DFT results

DFT-PBEsol run on Na2ZnSnSe4 in Fmm2 finished: effective mass of electrons = 0.24 mₑ
r2SCAN+D3(BJ) run on monoclinic C10H10Cl4N2Pt in C2/m, no. 12, pressurized to 1.5 GPa finished: effective mass of electrons = 2.40 mₑ
DFT-PBEsol run on Li3ClI2 in Imm2 finished: effective mass of electrons = 0.39 mₑ
TPSS run on monoclinic SnMgN2 in Cm, no. 8 finished: effective mass of electrons = 0.10 mₑ
DFT-PBEsol run on rhombohedral Al3Ga2P5 in R3m, no. 160, +1.2% strain applied along the [11-20] axis finished: effective mass of electrons = 0.35 mₑ
hybrid DFT (HSE06) run on MgHg3S4 in P-43m finished: effective mass of electrons = 0.13 mₑ
DFT (LDA) run on triclinic C5H8BrIN2OTe in P-1, no. 2 (remark: doubtful) finished: effective mass of electrons = 4.09 mₑ
DFT (r2SCAN) run on tetragonal K2TeCl4I2 in I4/mmm, no. 139 finished: effective mass of electrons = 0.47 mₑ